Simulation summary

Within HSE06-D3(BJ)//r2SCAN+rVV10, the reaction Ru(tmm)(CO)3 → Ru(tmm)(CO)2* + CO (Ru(tmm)(CO)3 = tricarbonyl(trimethylenemethane)ruthenium) at a full inhibitor layer of butanethiol (bound by BuSH + F* → C4H9S* + HF; 4.2 per nm²) on amorphous HfO2 with 6.7 F per nm² (1.19 nm² cell) (remark: not checked against measurements; a higher saddle may lie on the way; a surface atom is drawn up, over an unknown barrier; an unconfirmed saddle; one patch of a glass that a learned potential made; the slab has a lower form) is found to have a ΔETS (vs. separated reactants) of 2.45 eV, a transition-state energy relative to the adsorbed state of 3.13 eV and a transition-state destabilization by the inhibitor (positive if raised), inhibited minus uninhibited surface at their respective best sites of 1.67 eV.
Within optB88-vdW//r2SCAN+rVV10, the reaction Ru(tmm)(CO)3 → Ru(tmm)(CO)2* + CO* (Ru(tmm)(CO)3 = tricarbonyl(trimethylenemethane)ruthenium) at a full inhibitor layer of 1,3-diisopropylimidazol-2-ylidene (bound by IiPr → C9H15N2* + ½ H2; 1.9 per nm²), less one molecule per cell, on bare Ru(0001) slab (1.57 nm² supercell) (remark: not checked against measurements; a higher saddle may lie on the way) is found to have a ΔETS (vs. separated reactants) of -3.14 eV, a transition-state energy relative to the adsorbed state of 0.02 eV and a transition-state destabilization by the inhibitor (positive if raised), inhibited minus uninhibited surface at their respective best sites of 0.01 eV.